Crystal  Method  net magnetic moment μ [Bohr magnetons per atom]
C15b ZrNi$_{5}$  r²SCAN+D4  0.26